Calculated properties

At the scalar-relativistic Hartree-Fock level, a neutral Br atom interacting with a neutral Nb atom in vacuum (lowest electronic state found, head-on collision, by centre-of-mass energy) (remark: not checked against measurements) shows a turning-point distance for a collision energy of 1000 eV of 0.631 angstrom and a turning-point distance for a collision energy of 3000 eV of 0.4534 angstrom.
According to scalar-relativistic PBE0, a neutral F atom interacting with a neutral Os atom in vacuum (lowest electronic state found, head-on collision, by centre-of-mass energy) (remark: not checked against measurements; lacks spin-orbit coupling, which matters here) has a turning-point distance for a collision energy of 1 eV of 1.429 angstrom, a turning-point distance for a collision energy of 3 eV of 1.383 angstrom, a turning-point distance for a collision energy of 10 eV of 1.274 angstrom, a turning-point distance for a collision energy of 30 eV of 1.114 angstrom and a turning-point distance for a collision energy of 100 eV of 0.897 angstrom.
According to scalar-relativistic ωB97M-V, a neutral Cl atom interacting with a neutral Ar atom in vacuum (lowest electronic state found, head-on collision, by centre-of-mass energy) (remark: not checked against measurements) has a turning-point distance for a collision energy of 1000 eV of 0.4475 angstrom and a turning-point distance for a collision energy of 3000 eV of 0.2865 angstrom.
At the scalar-relativistic Hartree-Fock level, a neutral K atom interacting with a neutral Zn atom in vacuum (lowest electronic state found, head-on collision, by centre-of-mass energy) (remark: not checked against measurements) shows a turning-point distance for a collision energy of 1000 eV of 0.514 angstrom and a turning-point distance for a collision energy of 3000 eV of 0.3427 angstrom.
At the scalar-relativistic MP2 level, a neutral H atom interacting with a neutral Cs atom in vacuum (lowest electronic state found, head-on collision, by centre-of-mass energy) (remark: not checked against measurements) shows a turning-point distance for a collision energy of 1000 eV of 0.214 angstrom and a turning-point distance for a collision energy of 3000 eV of 0.1138 angstrom.
At the scalar-relativistic MP2 level, a neutral C atom interacting with a neutral Zn atom in vacuum (lowest electronic state found, head-on collision, by centre-of-mass energy) (remark: not checked against measurements) shows a turning-point distance for a collision energy of 1 eV of 1.538 angstrom, a turning-point distance for a collision energy of 3 eV of 1.416 angstrom, a turning-point distance for a collision energy of 10 eV of 1.203 angstrom, a turning-point distance for a collision energy of 30 eV of 0.980 angstrom, a turning-point distance for a collision energy of 100 eV of 0.726 angstrom and a turning-point distance for a collision energy of 300 eV of 0.535 angstrom.
At the scalar-relativistic LDA level, a homonuclear pair of neutral phosphorus atoms in isolation (lowest electronic state found, head-on collision, by centre-of-mass energy) (remark: not checked against measurements) shows a turning-point distance for a collision energy of 1000 eV of 0.4156 angstrom and a turning-point distance for a collision energy of 3000 eV of 0.2507 angstrom.
At the scalar-relativistic MP2 level, a neutral H atom interacting with a neutral Rb atom in vacuum (lowest electronic state found, head-on collision, by centre-of-mass energy) (remark: not checked against measurements) shows a turning-point distance for a collision energy of 3000 eV of 0.0918 angstrom.
According to scalar-relativistic ωB97M-V, a neutral Rh atom interacting with a neutral Au atom in vacuum (lowest electronic state found, head-on collision, by centre-of-mass energy) (remark: not checked against measurements) has a turning-point distance for a collision energy of 1 eV of 1.983 angstrom, a turning-point distance for a collision energy of 3 eV of 1.889 angstrom, a turning-point distance for a collision energy of 10 eV of 1.708 angstrom, a turning-point distance for a collision energy of 30 eV of 1.488 angstrom, a turning-point distance for a collision energy of 100 eV of 1.219 angstrom and a turning-point distance for a collision energy of 300 eV of 0.977 angstrom.
According to scalar-relativistic Hartree-Fock, an isolated pair of neutral Sr and Ba atoms (lowest electronic state found, head-on collision, by centre-of-mass energy) (remark: not checked against measurements) has a turning-point distance for a collision energy of 1 eV of 3.230 angstrom, a turning-point distance for a collision energy of 3 eV of 2.600 angstrom, a turning-point distance for a collision energy of 10 eV of 2.099 angstrom, a turning-point distance for a collision energy of 30 eV of 1.702 angstrom, a turning-point distance for a collision energy of 100 eV of 1.308 angstrom and a turning-point distance for a collision energy of 300 eV of 0.986 angstrom.
According to scalar-relativistic MP2, an isolated pair of neutral As and Ta atoms (lowest electronic state found, head-on collision, by centre-of-mass energy) (remark: not checked against measurements; lacks spin-orbit coupling, which matters here) has a turning-point distance for a collision energy of 1 eV of 1.774 angstrom, a turning-point distance for a collision energy of 3 eV of 1.718 angstrom, a turning-point distance for a collision energy of 10 eV of 1.592 angstrom, a turning-point distance for a collision energy of 30 eV of 1.396 angstrom and a turning-point distance for a collision energy of 100 eV of 1.133 angstrom.
At the scalar-relativistic ωB97M-V level, a neutral Cr atom interacting with a neutral Bi atom in vacuum (lowest electronic state found, head-on collision, by centre-of-mass energy) (remark: not checked against measurements) shows a turning-point distance for a collision energy of 300 eV of 0.904 angstrom, a turning-point distance for a collision energy of 1000 eV of 0.660 angstrom and a turning-point distance for a collision energy of 3000 eV of 0.4754 angstrom.
According to scalar-relativistic LDA, an isolated pair of neutral K and Ti atoms (lowest electronic state found, head-on collision, by centre-of-mass energy) (remark: not checked against measurements) has a turning-point distance for a collision energy of 1 eV of 1.949 angstrom, a turning-point distance for a collision energy of 3 eV of 1.759 angstrom, a turning-point distance for a collision energy of 10 eV of 1.508 angstrom, a turning-point distance for a collision energy of 30 eV of 1.246 angstrom, a turning-point distance for a collision energy of 100 eV of 0.941 angstrom and a turning-point distance for a collision energy of 300 eV of 0.712 angstrom.
According to scalar-relativistic Hartree-Fock, a neutral N atom interacting with a neutral Cd atom in vacuum (lowest electronic state found, head-on collision, by centre-of-mass energy) (remark: not checked against measurements) has a turning-point distance for a collision energy of 1 eV of 2.060 angstrom, a turning-point distance for a collision energy of 3 eV of 1.734 angstrom, a turning-point distance for a collision energy of 10 eV of 1.434 angstrom, a turning-point distance for a collision energy of 30 eV of 1.148 angstrom, a turning-point distance for a collision energy of 100 eV of 0.862 angstrom and a turning-point distance for a collision energy of 300 eV of 0.646 angstrom.
According to scalar-relativistic MP2, an isolated pair of neutral C and Ba atoms (lowest electronic state found, head-on collision, by centre-of-mass energy) (remark: not checked against measurements) has a turning-point distance for a collision energy of 1 eV of 1.627 angstrom, a turning-point distance for a collision energy of 3 eV of 1.531 angstrom, a turning-point distance for a collision energy of 10 eV of 1.357 angstrom, a turning-point distance for a collision energy of 30 eV of 1.153 angstrom, a turning-point distance for a collision energy of 100 eV of 0.902 angstrom and a turning-point distance for a collision energy of 300 eV of 0.659 angstrom.
At the scalar-relativistic PBE0 level, a neutral O atom interacting with a neutral Kr atom in vacuum (lowest electronic state found, head-on collision, by centre-of-mass energy) (remark: not checked against measurements) shows a turning-point distance for a collision energy of 1000 eV of 0.4199 angstrom and a turning-point distance for a collision energy of 3000 eV of 0.2716 angstrom.
According to scalar-relativistic ωB97M-V, a neutral P atom interacting with a neutral Pd atom in vacuum (lowest electronic state found, head-on collision, by centre-of-mass energy) (remark: not checked against measurements) has a turning-point distance for a collision energy of 1 eV of 1.693 angstrom, a turning-point distance for a collision energy of 3 eV of 1.609 angstrom, a turning-point distance for a collision energy of 10 eV of 1.443 angstrom, a turning-point distance for a collision energy of 30 eV of 1.240 angstrom, a turning-point distance for a collision energy of 100 eV of 1.000 angstrom and a turning-point distance for a collision energy of 300 eV of 0.783 angstrom.
According to scalar-relativistic ωB97M-V, a neutral Cl atom interacting with a neutral Rb atom in vacuum (lowest electronic state found, head-on collision, by centre-of-mass energy) (remark: not checked against measurements) has a turning-point distance for a collision energy of 1000 eV of 0.534 angstrom and a turning-point distance for a collision energy of 3000 eV of 0.3583 angstrom.
At the scalar-relativistic MP2 level, a neutral Sn atom interacting with a neutral Au atom in vacuum (lowest electronic state found, head-on collision, by centre-of-mass energy) (remark: not checked against measurements) shows a turning-point distance for a collision energy of 1 eV of 1.959 angstrom, a turning-point distance for a collision energy of 3 eV of 1.885 angstrom, a turning-point distance for a collision energy of 10 eV of 1.730 angstrom, a turning-point distance for a collision energy of 30 eV of 1.530 angstrom, a turning-point distance for a collision energy of 100 eV of 1.271 angstrom and a turning-point distance for a collision energy of 300 eV of 1.019 angstrom.
According to scalar-relativistic CCSD(T), a neutral Co atom interacting with a neutral W atom in vacuum (lowest electronic state found, head-on collision, by centre-of-mass energy) (remark: not checked against measurements) has a turning-point distance for a collision energy of 300 eV of 0.845 angstrom.
At the scalar-relativistic r2SCAN level, a homonuclear pair of neutral nickel atoms in isolation (lowest electronic state found, head-on collision, by centre-of-mass energy) (remark: not checked against measurements) shows a turning-point distance for a collision energy of 1 eV of 1.600 angstrom, a turning-point distance for a collision energy of 3 eV of 1.518 angstrom, a turning-point distance for a collision energy of 10 eV of 1.361 angstrom, a turning-point distance for a collision energy of 30 eV of 1.171 angstrom, a turning-point distance for a collision energy of 100 eV of 0.944 angstrom and a turning-point distance for a collision energy of 300 eV of 0.732 angstrom.
At the scalar-relativistic PBE0 level, a neutral He atom interacting with a neutral B atom in vacuum (lowest electronic state found, head-on collision, by centre-of-mass energy) (remark: not checked against measurements) shows a turning-point distance for a collision energy of 1000 eV of 0.0921 angstrom.
According to scalar-relativistic MP2, an isolated pair of neutral Ar and I atoms (lowest electronic state found, head-on collision, by centre-of-mass energy) (remark: not checked against measurements) has a turning-point distance for a collision energy of 1 eV of 2.500 angstrom, a turning-point distance for a collision energy of 3 eV of 2.188 angstrom, a turning-point distance for a collision energy of 10 eV of 1.825 angstrom, a turning-point distance for a collision energy of 30 eV of 1.490 angstrom, a turning-point distance for a collision energy of 100 eV of 1.162 angstrom and a turning-point distance for a collision energy of 300 eV of 0.863 angstrom.
At the scalar-relativistic PBE0 level, an isolated pair of neutral Sb and Pb atoms (lowest electronic state found, head-on collision, by centre-of-mass energy) (remark: not checked against measurements; lacks spin-orbit coupling, which matters here) shows a turning-point distance for a collision energy of 1 eV of 2.097 angstrom, a turning-point distance for a collision energy of 3 eV of 2.000 angstrom, a turning-point distance for a collision energy of 10 eV of 1.810 angstrom, a turning-point distance for a collision energy of 30 eV of 1.576 angstrom and a turning-point distance for a collision energy of 100 eV of 1.294 angstrom.
According to scalar-relativistic MP2, a neutral Ti atom interacting with a neutral Ba atom in vacuum (lowest electronic state found, head-on collision, by centre-of-mass energy) (remark: not checked against measurements; less sure, as one determinant describes the pair poorly) has a turning-point distance for a collision energy of 10 eV of 1.712 angstrom and a turning-point distance for a collision energy of 30 eV of 1.447 angstrom.
According to scalar-relativistic LDA, a neutral Ga atom interacting with a neutral Hf atom in vacuum (lowest electronic state found, head-on collision, by centre-of-mass energy) (remark: not checked against measurements) has a turning-point distance for a collision energy of 300 eV of 0.874 angstrom, a turning-point distance for a collision energy of 1000 eV of 0.656 angstrom and a turning-point distance for a collision energy of 3000 eV of 0.4805 angstrom.
At the scalar-relativistic r2SCAN level, an isolated pair of neutral Ag and Os atoms (lowest electronic state found, head-on collision, by centre-of-mass energy) (remark: not checked against measurements) shows a turning-point distance for a collision energy of 300 eV of 0.969 angstrom, a turning-point distance for a collision energy of 1000 eV of 0.736 angstrom and a turning-point distance for a collision energy of 3000 eV of 0.542 angstrom.
According to scalar-relativistic r2SCAN, a homonuclear pair of neutral zinc atoms in isolation (lowest electronic state found, head-on collision, by centre-of-mass energy) (remark: not checked against measurements) has a turning-point distance for a collision energy of 1 eV of 2.070 angstrom, a turning-point distance for a collision energy of 3 eV of 1.814 angstrom, a turning-point distance for a collision energy of 10 eV of 1.522 angstrom, a turning-point distance for a collision energy of 30 eV of 1.260 angstrom, a turning-point distance for a collision energy of 100 eV of 1.003 angstrom and a turning-point distance for a collision energy of 300 eV of 0.780 angstrom.
At the scalar-relativistic Hartree-Fock level, an isolated pair of neutral Ir and Bi atoms (lowest electronic state found, head-on collision, by centre-of-mass energy) (remark: not checked against measurements) shows a turning-point distance for a collision energy of 300 eV of 1.062 angstrom, a turning-point distance for a collision energy of 1000 eV of 0.803 angstrom and a turning-point distance for a collision energy of 3000 eV of 0.602 angstrom.
According to scalar-relativistic CCSD(T), a neutral B atom interacting with a neutral Au atom in vacuum (lowest electronic state found, head-on collision, by centre-of-mass energy) (remark: not checked against measurements) has a turning-point distance for a collision energy of 1000 eV of 0.427 angstrom and a turning-point distance for a collision energy of 3000 eV of 0.2795 angstrom.
According to scalar-relativistic LDA, a neutral Rh atom interacting with a neutral Ba atom in vacuum (lowest electronic state found, head-on collision, by centre-of-mass energy) (remark: not checked against measurements) has a turning-point distance for a collision energy of 1 eV of 1.732 angstrom, a turning-point distance for a collision energy of 3 eV of 1.689 angstrom, a turning-point distance for a collision energy of 10 eV of 1.583 angstrom, a turning-point distance for a collision energy of 30 eV of 1.421 angstrom, a turning-point distance for a collision energy of 100 eV of 1.194 angstrom and a turning-point distance for a collision energy of 300 eV of 0.971 angstrom.
According to scalar-relativistic LDA, a neutral Ga atom interacting with a neutral Hg atom in vacuum (lowest electronic state found, head-on collision, by centre-of-mass energy) (remark: not checked against measurements) has a turning-point distance for a collision energy of 1000 eV of 0.676 angstrom and a turning-point distance for a collision energy of 3000 eV of 0.4989 angstrom.